Ir5CuAl4 (space group P4/mmm), (110) surface, 8.4 Å film; HISS; work function 5.09 eV
cubic Ti6In2N(111) surface (space group Fm-3m, no. 225), 19.1 Å thick film; vdW-DF2; work function 4.67 eV
AuBiTe, (001) surface slab, around 10 Å in thickness, indices relative to the ordered structure's axes, outermost Bi exchanged for In; DFT-PBEsol; work function 4.59 eV
hexagonal Mg2CuAl(0001) surface (space group P63/mmc, no. 194), 12.6 Å thick film; hybrid DFT (HSE06) (remark: doubtful); work function 2.81 eV
hexagonal IrB3(11-20) surface (space group P-6m2, no. 187), 4.4 Å thick film; DFT (r2SCAN); work function 5.37 eV
Ca3Al2Si2 (space group Immm), (010) surface, 11.1 Å film; HSE12; work function 3.42 eV
ScZr2In3 (space group Cmmm), (010) surface, 13.3 Å film; optB88-vdW; work function 4.14 eV
monoclinic Ta10W(001) surface (space group C2/m, no. 12), 12.3 Å thick film; DFT (r2SCAN); work function 3.92 eV
Pd4CuSn (space group C2/m), (100) surface, 9.0 Å film; DFT (r2SCAN); work function 4.83 eV
tetragonal LaRh2Si2(100) surface (space group I4/mmm, no. 139), 8.2 Å thick film; DFT (r2SCAN); work function 4.01 eV
tetragonal FeCoNi(110) surface (space group P4/mmm, no. 123), 6.9 Å thick film; DFT (r2SCAN); work function 4.45 eV
FeCoNi2 (space group P-3m1), (11-20) surface, 3.7 Å film; optB88-vdW; work function 4.27 eV